DFT results

With vdW-DF-cx, we obtain for hexagonal Ta6FeP2 (P-62m) (shear strain of +1.12% between the [1-100] and [11-20] directions) a computed Eg of 0.00 eV.

With PET-OMat-S (machine-learned potential), we obtain for tetragonal Cs3MnCl5 (I4/mcm) a G_VRH of 5.52 GPa, a modulus of elasticity (Hill average) of 14.14 GPa, an elastic constant C11 of 15.11 GPa, an elastic constant C12 of 6.90 GPa, an elastic constant C13 of 9.07 GPa and an elastic constant C33 of 17.78 GPa.

Calculations on tetragonal Fe2NiZnP (P4/mmm) with PBEsol+DMFT (remark: not the ground state) yield a largest long-lived d-shell local moment in the paramagnetic state of 1.522 Bohr magnetons, a maximum equal-time d-shell moment of 2.094 Bohr magnetons and a quasiparticle mass enhancement factor m*/mb of 4.107.

Calculations on orthorhombic TaCu (Cmme) (constrained to the TaAu lattice) with r2SCAN yield a mean nearest-neighbour distance of 2.822 Å and an avg. NN distance at the Cu site (12 neighbors) of 2.887 Å.

Calculations on tetragonal BaSrCo4P8 (P4/mmm) with optB86b-vdW yield a volume per atom of 16.9 Å3/atom.

Calculations on antiperovskite Ca3SnO (Pm-3m) (-1.5% isotropic strain within the (110) plane) with LDA (VWN) yield a computed Eg of 0.00 eV.

Calculations on monoclinic SrCF (C2/m) (-3% isotropic strain within the (001) plane) with PBEsol yield a computed Eg of 3.53 eV.

Calculations on orthorhombic DyPdAl2 (Cmcm) with MACE-MPA-0 (machine-learned potential) yield a volume per atom of 19.2 Å3/atom.